* low-density amorphous InGaZnO$_4$ (4.75 g/cm³), O atom (bonded to 2 In and 1 Ga; 3.15 Å from the defect) at interstitial H (charge -1; as H on metal; nearest metals In at 1.7 Å, Zn at 2.8 Å, Ga at 3.6 Å and Ga at 3.8 Å): LAK on r2SCAN geometries (remark: such values missed their lab check; a learned potential made the glass; usually not the lowest form at this charge) quadrupole coupling C_Q of ¹⁷O 4.89 MHz
* wurtzite GaN [P63mc], F on N's site next to Ge on Ga's site, charge +1: r2SCAN (remark: such values missed their lab check) initial-state N 1s binding-energy shift from the perfect crystal (mean over 2 atoms 2.8 Å from the defect's centre) 0.49 eV, initial-state N 1s binding-energy shift from the perfect crystal (one atom 2.9 Å from the defect's centre) 0.41 eV, initial-state N 1s binding-energy shift from the perfect crystal (one atom 3.1 Å from the defect's centre) 0.63 eV, initial-state N 1s binding-energy shift from the perfect crystal (mean over 4 atoms 3.2 Å from the defect's centre) 0.61 eV, initial-state N 1s binding-energy shift from the perfect crystal (mean over 2 atoms 3.5 Å from the defect's centre) 0.44 eV, initial-state N 1s binding-energy shift from the perfect crystal (mean over 2 atoms 3.7 Å from the defect's centre) 0.34 eV
* non-crystalline TiO$_2$ with 4.1 surface OH groups per square nanometer, tetrakis(dimethylamido)hafnium adsorbed on a full inhibitor layer of acetic acid (bound by AcOH + OH* → C2H3O2* + H2O; 4.1 per nm²), less one molecule per cell,, 1.46 nm² cell, gas at 10 Pa: transition-state theory on optB88-vdW//r2SCAN+rVV10 (remark: not checked against measurements; one patch of a glass that a learned potential made; with estimated vibrations) log10 of the equilibrium fractional coverage by the intact molecule, ignoring reactions (250 °C) -7.9
* reaction C2* → 2 C* on N-terminated ε-TaN(10-11): rev-vdW-DF2 (remark: this method missed its lab check; a much lower path may exist) activation barrier from the adsorbed reactant 3.37 eV
* formation of the PdCl⁺/Cl⁻ ion pair in electron collisions with free PdCl$_2$ molecules: ωB97M-V//ωB97X-D3(BJ) (remark: not checked against measurements) thermochemical threshold energy at 0 K 8.29 eV
* unsupported 6-cation-layer ZrO$_2$ (100) slab cleaved from the centrosymmetric orthorhombic Pbcn phase, indexed on a 5.0 × 5.6 × 5.2 Å cell, at +3% biaxial strain, bare: one-shot HSE06 on r2SCAN+rVV10 orbitals and geometries (remark: not checked against measurements; the Pbcn crystal isn't quite a minimum; the k-mesh can miss a band edge) electron affinity (from the bulk band edge, mean of both faces) 2.56 eV
* amorphous SiO2, one Kr atom, at one cell's bottleneck, in a ring of 8 Si and 8 O atoms, centred 2.05 Å from the nearest atom of the undisturbed glass, closest contact Kr to O 2.69 Å: rev-vdW-DF2 on r2SCAN+rVV10 geometries (remark: not checked against measurements; a learned potential made the glass) barrier to permeation (highest point of the easiest path through the glass, relative to the free gas) 1.73 eV, barrier to diffusion (highest point of the easiest path through the glass, relative to the lowest site) 2.00 eV
* RhSi [P2$_1$3], freestanding 1.15-nm-diameter nanowire oriented along the [100] direction, 38 atoms per repeat, as Rh19Si19: PBEsol on rescaled r2SCAN geometries (remark: not checked against measurements) excess energy over the bulk crystal (0 K) 0.549 eV/atom, excess energy per nominal surface area (0 K) 1.98 J/m²
* Si(100)-(2×1), with one H on each dimer atom, reaction [C4H10O3P]* + Ru(tmm)(CO)3 → [C4H10O3P]Ru(tmm)(CO)2* + CO (Ru(tmm)(CO)3 = tricarbonyl(trimethylenemethane)ruthenium) at a full inhibitor layer of butylphosphonic acid (bound by BuPO3H2 + H* → PC4H10O3* + H2; 5.1 per nm²), 1.18 nm² cell, gas at 10 Pa: transition-state theory on HSE06-D3(BJ)//r2SCAN+rVV10 (remark: not checked against measurements; from a constrained structure, not a true saddle; the final products' energy is unknown; with estimated vibrations) log10 of the net rate per site in s⁻¹, ignoring competing reactions (150 °C) -69.0, log10 of the net rate per site in s⁻¹, ignoring competing reactions (250 °C) -55.7, log10 of the net rate per site in s⁻¹, ignoring competing reactions (350 °C) -46.6
* amorphous-phase Ga$_2$O$_3$, Ga atom (bonded to 4 O; 2.78 Å from the defect) at interstitial H (charge +1; as a hydroxyl; nearest metals Ga at 2.4 Å, Ga at 2.5 Å, Ga at 2.8 Å, Ga at 3.3 Å and Ga at 3.3 Å): LAK on r2SCAN geometries (remark: such values missed their lab check; a learned potential made the glass; includes a lasting rearrangement of the glass) quadrupole coupling C_Q of ⁷¹Ga 14.1 MHz
* ZrO$_2$, tetragonal, S.G. P42/nmc, 6.25% of cation sites occupied by Ge, clamped to the polar phase's (001) plane at +2% biaxial strain, in its own lowest orientation, one quasi-random Zr30Ge2O64 cell: r2SCAN+rVV10 (remark: this method missed its lab check; the tetragonal cell is distorted, and is tetragonal only on average) mean static permittivity (at fixed strain) 23.9, static permittivity normal to the film (at fixed strain, with its fourfold axis in the film's plane) 27.5, lowest principal static permittivity (at fixed strain) 17.8, middle principal static permittivity (at fixed strain) 26.3, highest principal static permittivity (at fixed strain) 27.6
* a-In-Zn-O (cation ratio In:Zn = 2:1), O atom (bonded to 3 In; 2.81 Å from the defect) at interstitial H (charge -1; as H on metal; nearest metals In at 1.8 Å, In at 1.9 Å, Zn at 2.9 Å, In at 3.0 Å and Zn at 3.4 Å): LAK on r2SCAN geometries (remark: such values missed their lab check; a learned potential made the glass; usually not the lowest form at this charge) quadrupole coupling C_Q of ¹⁷O 4.82 MHz